Calculated properties

crystal, symmetry, system, method, remark, result
Hf3Zr5O4, Imm2, -, DFT-HSE06, -, formation energy from the elements -1.79 eV per atom
Sn2CuPdLa, P4/nmm, "(100)-oriented surface, thickness t = 4.5 Å", DFT-r2SCAN, -, work function Φ 4.16 eV
InLiF3, P-1, "(010)-oriented surface, thickness t = 9.5 Å", DFT-r2SCAN, -, work function Φ 5.62 eV
Ba2CaPbSe4, P2/m, -, DFT-r2SCAN, -, Ba–neighbour distance averaged over the 6 closest atoms 3.267 angstrom
Mo5Ge3C, P63/mcm, "substitutional lead impurity at the molybdenum site (8-fold site), 1 out of 20", DFT-PBEsol, -, substitution energy E_sub 3.75 eV
AgF3 (silver trifluoride), Im-3, "substitutional chlorine impurity at the fluorine site, 1 out of 24", DFT-PBEsol, -, electronic DOS in a window of about ±0.4 eV centered on the Fermi energy 0.304 states/eV per atom
Hg4Mg2Se3Te3, P1, "substitutional cadmium impurity at the mercury site (site 3 of 4), 1 out of 12", DFT (LDA), doubtful: it includes the strain energy of another functional's geometry, substitution energy E_sub -0.40 eV
HfTa4Si3, I4/mcm, "(101) surface, 6.8 Å film", optB88-vdW, doubtful: it includes the strain energy of another functional's geometry, γ_surf 2.18 J/m^2